Within r²SCAN, cubic Laves phase HfNi2 is found to have a frequency of the lowest Γ-point optical mode (negative values denote imaginary frequencies) of 92.38 cm^-1. B2NP (P-6m2, No. 187) was studied in DFT-LDA, where its frequency of the lowest Γ-point optical mode (negative values denote imaginary frequencies) equals -222.9 cm^-1. SiGeO4 (I41md) (+2% uniaxial strain along [001], other dimensions held) was studied in GGA-PBEsol, where its frequency of the lowest Γ-point optical mode (negative values denote imaginary frequencies) equals 193.3 cm^-1. AlIn3Bi4 (P-43m, No. 215) was studied in SevenNet-l3i5 (machine-learned potential), where its frequency of the lowest Γ-point optical mode (negative values denote imaginary frequencies) equals 19.34 cm^-1. Ti3TaNb2C6 (P-6m2) was studied in PET-OMat-S (machine-learned potential), where its frequency of the lowest Γ-point optical mode (negative values denote imaginary frequencies) equals -198.7 cm^-1. Within r²SCAN+rVV10, WS2 (P63/mmc) (on the lattice of WSe2) is found to have a frequency of the lowest Γ-point optical mode (negative values denote imaginary frequencies) of 13.93 cm^-1. Within PET-MAD-S 1.6+D3(BJ) (machine-learned potential), a 2D sheet of aluminum chloride (in-plane strain: +2%, biaxial) is found to have a frequency of the lowest Γ-point optical mode (negative values denote imaginary frequencies) of 111.8 cm^-1. Within SevenNet-l3i5+D3(BJ) (machine-learned potential), ScZnInO4 (R3m) (-2.4% uniaxial strain along [11-20]) is found to have a frequency of the lowest Γ-point optical mode (negative values denote imaginary frequencies) of 75.42 cm^-1. A 2D sheet of Zr2Se3S3 was studied in GGA-PBE, where its frequency of the lowest Γ-point optical mode (negative values denote imaginary frequencies) equals 15.86 cm^-1. zirconium disulfide (Fd-3m, No. 227) was studied in SevenNet-0 (machine-learned potential), where its frequency of the lowest Γ-point optical mode (negative values denote imaginary frequencies) equals 49.43 cm^-1. nickel diarsenide (Fm-3m, No. 225) (+1.5% axial strain in the [110] direction) was studied in GGA-PBE, where its frequency of the lowest Γ-point optical mode (negative values denote imaginary frequencies) equals 155.8 cm^-1. titanium nitride (P6_3/mmc, No. 194) was studied in r²SCAN, where its frequency of the lowest Γ-point optical mode (negative values denote imaginary frequencies) equals 240.2 cm^-1.